Computed values

hydroxylated monoclinic ZrO2(001), with 7.5 bridging OH per nm², after replacing 1.9 OH per nm² by F, in-plane supercell area: 1.07 nm2; r2SCAN+rVV10 (remark: from a provisional projection); mean ICOHP per F–Zr bond, added F with 2 Zr neighbours: -3.46 eV; mean ICOBI per F–Zr bond, added F with 2 Zr neighbors: 0.37
formerly bare ZrN(100) after exchanging 2.4 N per nm² for F at 3 F per N, in-plane supercell area: 0.84 nm2; r2SCAN+rVV10 (remark: from a provisional projection); mean ICOHP per F–Zr bond, added F with 2 Zr neighbours: -3.57 eV; mean ICOBI per F–Zr bond, added F with 2 Zr neighbors: 0.40